Within r²SCAN, YAl in Cmcm is found to have an atomic volume of 24.8 Å³ per atom.

Within r²SCAN, Hg$_{2}$ZnO$_{3}$ in Cmc2$_{1}$, No. 36 is found to have an atomic volume of 15.4 Å³ per atom.